Calculations on the (001) facet of DyRh2Ge2 [No. 139] with the study of adsorption in the RPA (on RPBE's orbitals and structures) yield a RPA site-preference energy of CO (top minus best other site) of 0.21 eV.
With r²SCAN, we obtain for AuInSe2 [No. 121] a G of 9 GPa and an elastic modulus of 23 GPa.
Calculations on interstitial H in ThCu4Al8 [I4/mmm] with r²SCAN yield an interstitial hydrogen binding energy of -0.60 eV, a volume occupied by a single inserted H atom of 1.8 Å^3 and a change in total magnetic moment of the cell on adding one H atom of 0.00 Bohr magnetons.
Calculations on the (100) facet of BiGaO4 [No. 109] with r2SCAN+U+rVV10 yield a surface formation energy of 1.11 J m-2.
With RPBE, we obtain for RbAs [No. 19] (remark: relaxed again to a volume 13% larger than its try's) a RPBE ΔE_ads(*H) of 0.31 eV, a RPBE ΔE_ads(*O) of 0.10 eV and a RPBE adsorption energy difference E_ads(H) − E_ads(O) of 0.21 eV.
With r²SCAN, we obtain for Ti4SiC3 MAX phase (no spin) a B_0 of 206 GPa.
With r²SCAN, we obtain for the (20-21) facet of CaRh3B2 [No. 191] a surface formation energy of 1.85 J m-2.
Calculations on VSe [No. 194] with r²SCAN yield a maximum local magnetic moment of 2.38 Bohr magnetons, a saturation magnetisation μ_0M_s of 0.00 T and a magnetic energy difference ΔE = E_other − E_FM (lowest-energy other order) of -240 meV per magnetic atom.
With r²SCAN, we obtain for ScZr3N4 [No. 65] a density of 6.55 g cm⁻³, an E_hull (compound itself excluded from the hull) of 8 meV atom⁻¹, a cohesive energy E_c of 7.05 eV atom⁻¹ and a DOS at E_F of 0.28 per eV per atom.
With r2SCAN+rVV10, we obtain for AgCdGaS3 [No. 8] a heat of formation of -0.65 eV atom⁻¹.
With a search for surface states (r2SCAN+rVV10), we obtain for MgCd3Se4 [P-43m] a surface band gap (semilocal DFT) of 1.48 eV.
With r²SCAN, we obtain for Ce3PI3 [No. 214] a volume of 34.4 Å3/atom.
Calculations on low-temperature Ag7PS6 argyrodite with HISS yield a theoretical HISS band gap of 2.48 eV and a theoretical HISS minimum direct gap minus fundamental gap of 0.00 eV.
In the lab, BaGa2GeS6 (trigonal, R3) shows a band gap of 3.26 eV. With G0W0 from r2SCAN, we obtain for BaGa2GeS6 [P1] a theoretical E_g^G₀W₀ of 4.31 eV.
As measured, PtS (P42/mmc) has a density of 10.25 g/cm³ and a cohesive energy of 921 kJ/mol (heats of formation). Calculations on PtS [No. 84] with r2SCAN+rVV10 yield a density of 11.08 g cm⁻³, an E_hull (compound itself excluded from the hull) of 15 meV atom⁻¹ and a cohesive energy E_c of 5.10 eV atom⁻¹.
With r²SCAN, we obtain for Zr2InC MAX phase a G of 89 GPa and an elastic modulus of 217 GPa.
Calculations on Sn4SeS3 [No. 6] with r2SCAN+rVV10 yield a G of 21 GPa and an elastic modulus of 52 GPa.
Calculations on a neutral selenium vacancy (V_Se) in Cu2BeGeSe4 [No. 82] with r²SCAN yield a vacancy-induced Δμ_tot of 0.00 Bohr magnetons.
With r2SCAN+rVV10, we obtain for the (001) facet of Ag2CdSnSe4 [No. 6] a surface formation energy of 0.31 J m-2.
Calculations on AgTaWO6 [No. 146] with r2SCAN+rVV10 yield a B_0 of 144 GPa.
Calculations on Sr2Cu2In [No. 71] with r2SCAN+rVV10 yield a volume of 25.1 Å3/atom.
Calculations on Bi2Si3O9 [P63/m] with r2SCAN's bands and phonons, by Fröhlich's formula yield a Fröhlich coupling constant α of the more strongly coupled carrier (r2SCAN phonons) of 4.1.
With r2SCAN+rVV10, we obtain for the (010) surface of Si2S [Cmcm] a surface formation energy of 0.14 J m-2.
With r²SCAN, we obtain for TaOs3 [No. 221] a B_0 of 358 GPa.
Calculations on the (001) surface of Ti5NbC3 [C2/m] with r²SCAN yield a workfunction of 4.37 eV.
Calculations on a beryllium interstitial defect (Be_i) in Zr3O [No. 167] with r²SCAN yield an interstitial beryllium binding energy of -1.54 eV, a volume occupied by a single inserted Be atom of 10.7 Å^3 and a change in total magnetic moment of the cell on adding one Be atom of 0.00 Bohr magnetons.
Calculations on Zr6Ta6N [No. 227] (no spin) with r²SCAN yield a heat of formation of -0.25 eV atom⁻¹.
With r²SCAN, we obtain for Pd18BTe24 [No. 8] (no spin) a heat of formation of -0.28 eV atom⁻¹.
Calculations on TlGe3SbTe5 [R3m] with r2SCAN+rVV10 yield a volume of 29.4 Å3/atom.
Calculations on FeAl31Bi16P16 [No. 5] with r2SCAN+rVV10 yield a maximum local magnetic moment of 3.39 Bohr magnetons, a saturation magnetisation μ_0M_s of 0.00 T and a magnetic energy difference ΔE = E_other − E_FM (lowest-energy other order) of -7 meV per magnetic atom.
With the study of doping limits (r2SCAN, against HSE06's band edges), we obtain for SrTa4O11 [P6322] an n-type Fermi-level pinning position below the conduction band edge of 0.11 eV and a VBM-referenced Fermi energy at the hole-doping limit of 1.88 eV.
Calculations on cubic antiperovskite Mg3SbN with r2SCAN+rVV10 yield a B_0 of 88 GPa.